First-principles data

SiH2CH3* → CH3* + SiH2* on the Si/Ti-terminated C54-TiSi2(131) surface, indexed with a < b < c by optB88-vdW//rev-vdW-DF2 (remark: the same calculation in rev-vdW-DF2 missed its lab check; the saddle has no imaginary mode on a rigid slab) => reaction barrier measured from the adsorbed reactant 0.50 eV
COOH(a) → CO2(a) + H(a) on the Al-terminated (100) face of NiAl by optB88-vdW//rev-vdW-DF2 (remark: the same calculation in rev-vdW-DF2 missed its lab check) => reaction barrier measured from the adsorbed reactant 0.76 eV
HI* dissociation step to H* + I* on RhAl(110), Al/Rh termination, 4.9 I per nm² precoverage, slab cell with a surface area of 1.01 nm² by r²SCAN+rVV10//rev-vdW-DF2 (remark: the same calculation in rev-vdW-DF2 missed its lab check on clean surfaces' barriers; an adsorbed state may be short-lived; a lower path, on which other bonds change too, may exist) => reaction barrier measured from the adsorbed reactant 0.40 eV
reaction AlH(CH3)2* → Al(CH3)2* + H* on Al-terminated RuAl(100) precovered with 1.9 dmbd per nm², 1.61 nm² cell, dmbd: 2,3-dimethylbutadiene by RPBE//rev-vdW-DF2 => reaction barrier measured from the adsorbed reactant 1.31 eV, transition-state energy relative to the gas-phase reactant 0.61 eV